Computed values

* Cs2Mo15S19 in R-3c: r2SCAN ΔHf -0.89 eV per atom
* Mo2WNb in P4/mmm, tetragonal: r2SCAN mean interband ε″ (800–2500 nm) 29
* Sn2AgGeSe4 in P2/m, monoclinic: r2SCAN imaginary part of the dielectric constant due to interband transitions at 0.5 eV 10, imaginary part of the dielectric constant due to interband transitions at 0.75 eV 12, imaginary part of the dielectric constant due to interband transitions at 1 eV 15, imaginary part of the dielectric constant due to interband transitions at 1.25 eV 24, imaginary part of the dielectric constant due to interband transitions at 1.5 eV 25, imaginary part of the dielectric constant due to interband transitions at 2 eV 27
* K3MnAs2O8 in C2/m, monoclinic: HSE06 magnitude of the largest Mn magnetic moment within atomic spheres 3.42 Bohr magnetons
* Ga2RuCoLa in I-4m2, tetragonal: r2SCAN μ0M 0.005 T, spin polarization at the Fermi level 31 %
* RbK4H5 in C2/m: r2SCAN Vzz(Rb) 1.37 ×10²¹ V/m², rubidium electric field gradient (EFG) asymmetry parameter 0.45, magnitude of CQ(Rb) 4.42 MHz, maximum rubidium nuclear quadrupole resonance (NQR) frequency 2.29 MHz
* trigonal cesium bismuth bromide: r²SCAN+rVV10 average partial charge on cesium by Bader partitioning 0.87 e, average partial charge on bismuth by Bader partitioning 1.48 e, average partial charge on bromine by Bader partitioning -0.62 e
* C30H30N2O16Y2 in P-1, triclinic: r²SCAN+rVV10 valence-band separation Ev1 − Ev2 0.01 eV
* Li4Fe2WTeO12 in P1: HSE06 computed bandgap energy 1.46 eV
* NiHg2F8 in C2/m, monoclinic: HSE06 computed smallest direct band-gap energy Eg,dir 2.46 eV, computed electronic band gap Eg with SOC included 2.31 eV
* Ni2CaSb2 in C2/m, monoclinic: r2SCAN electronic DOS at the Fermi energy 0.47 per eV per atom
* Ta2MnSrN4 in Cmcm, orthorhombic: r2SCAN 3d orbital population per Mn atom (occupied states) 5.5, mean energy of the filled manganese 3d states measured from the Fermi level -3.26 eV, 5d orbital population per Ta atom (occupied states) 3.1, mean energy of the filled tantalum 5d states measured from the Fermi level -4.64 eV, 2p orbital population per N atom (occupied states) 4.3, mean energy of the filled nitrogen 2p states measured from the Fermi level -5.27 eV
* Cu2NiMn3(PO4)6 in P1: r²SCAN+U conduction-band density-of-states effective mass 8.1 mₑ, Nc at 300 K 5.8e+20 cm^-3, separation between the lowest conduction band and the next one of the same spin 0.38 eV, effective mass (holes) 10 mₑ, hole density-of-states effective mass 6.7 mₑ, effective density of states in the valence band at 300 K 4.3e+20 cm^-3
* AgNi2I6 in P-31m: r²SCAN+U+rVV10 ΔHf -0.21 eV per atom
* Ca5Sr in Pmmn, orthorhombic: r2SCAN elastic tensor component C44 3.8 GPa, elastic tensor component C55 16.7 GPa, elastic tensor component C66 15.6 GPa
* MoUC2 in Pnma, orthorhombic: r2SCAN 6d orbital population per U atom (occupied states) 2.7, 5f orbital population per U atom (occupied states) 2.7, mean energy of the filled uranium 5f states measured from the Fermi level -1.23 eV, 4d orbital population per Mo atom (occupied states) 4.8, mean energy of the filled molybdenum 4d states measured from the Fermi level -3.42 eV, 2p orbital population per C atom (occupied states) 3.0
* Sr(BrO3)2·H2O in C2/c: r2SCAN hole mass 7° off the a-axis 4.1 mₑ, hole effective mass mh* at 7° from the (001) normal 14 mₑ, effective hole mass parallel to b 19 mₑ
* C15H12F2N4O in P-1, triclinic: r²SCAN+rVV10 computed smallest direct band-gap energy Eg,dir 2.75 eV
* Hf2Pt2Cu2InAl in P-4m2: r2SCAN bare Drude plasma energy 3.32 eV, minimum unscreened ħω_p over polarizations 3.13 eV, lowest-energy plasmon 14.07 eV, quasi-static Q_LSPR (−ε1/ε2) at 633 nm 0.18, solar-weighted absorptance of an optically thick sample 49 %, visible transmittance T_vis at a film thickness of 10 nm 34 %
* Tl2BaP4O12 in I-4: r2SCAN conduction-band density-of-states effective mass 2.4 mₑ, Nc at 300 K 9.5e+19 cm^-3, E_CB2 − E_CB1 0.72 eV, effective mass (holes) 2.0 mₑ, hole density-of-states effective mass 1.9 mₑ, effective density of states in the valence band at 300 K 6.4e+19 cm^-3
* IrNa2H2F8 in C2/m, monoclinic: r2SCAN conduction-band density-of-states effective mass 18 mₑ, Nc at 300 K 2e+21 cm^-3, separation between the lowest conduction band and the next one of the same spin 2.71 eV, energy separation to the opposite-spin conduction band minimum 2.30 eV, effective mass (holes) 19 mₑ, hole density-of-states effective mass 10 mₑ
* Sr2RhIr3Si4 in P-4m2: r2SCAN wavelength of the dip in reflectivity 480 nm, reflectance at the dip 45 %
* VSc3C4 in Immm, orthorhombic: r2SCAN resistivity × MFP, worst axis 46.9 ×10⁻¹⁶ Ω m²
* Hf4Mg2CN in P-3m1, trigonal: r2SCAN bare Drude plasma energy 3.86 eV, minimum unscreened ħω_p over polarizations 2.11 eV, lowest-energy plasmon 14.73 eV, quasi-static Q_LSPR (−ε1/ε2) at 633 nm 0.19, solar-weighted absorptance of an optically thick sample 47 %, visible transmittance T_vis at a film thickness of 10 nm 34 %